HSE06 on r²SCAN+rVV10 geometries predicts that layered hexagonal AlN alloyed with Mg and V (33.3% and 16.7% of the cation sublattice, respectively), flat layers imposed (stress-free, one quasi-random Al24Mg16V8N48 cell) (remark: not checked against measurements) has a ΔE relative to wurtzite of 52.0 meV per formula unit.
r²SCAN+rVV10 predicts that the planar-constrained layered hexagonal phase of Al0.67Sc0.33N with 2.08% of the cations replaced by Be and 2.08% of the anions by O (stress-free, one quasi-random Al31Sc16BeN47O cell) (remark: not checked against measurements) has a ΔE relative to wurtzite of 82.1 meV per formula unit.
HSE06 on r²SCAN+rVV10 geometries predicts that rock salt GaN with Zn on 4.17% of the cation sites and O on 4.17% of the anion sites (stress-free, one quasi-random Ga46Zn2N46O2 cell) (remark: the same calculation in r2SCAN+rVV10 missed its lab check) has a ΔE relative to wurtzite of 912.5 meV per formula unit.
r²SCAN+rVV10 gives zinc blende Al0.67Sc0.33N doped with 8.33% B on the cation sites (stress-free, one quasi-random Al28Sc16B4N48 cell) (remark: not checked against measurements) a ΔE relative to wurtzite of 119.6 meV per formula unit.